{"compound": "lanthanum rhodium tin phosphide LaRh₂SnP", "space_group": "P4/nmm", "method": "r2SCAN", "imaginary part of the interband dielectric function at 0.5 eV": 32, "imaginary part of the interband dielectric function at 0.75 eV": 41, "imaginary part of the interband dielectric function at 1 eV": 30, "imaginary part of the interband dielectric function at 1.25 eV": 23, "imaginary part of the interband dielectric function at 1.5 eV": 18, "imaginary part of the interband dielectric function at 2 eV": 13}